{"compound": "ordered Ga₀.₅Al₀.₅N", "space_group": "P4/mmm", "method": "r²SCAN", "remark": "without LO-TO splitting", "top optical phonon [cm-1]": 671}